Computed values

compound; symmetry; case; functional; remark; top zone-centre optical mode [cm-1]
LuYO3; P21/m; on the lattice of LaYO3; r²SCAN; without LO-TO splitting; 550
LaRu2GeP; I4mm; -; PET-MAD-S 1.6 (machine-learned potential); without LO-TO splitting; 350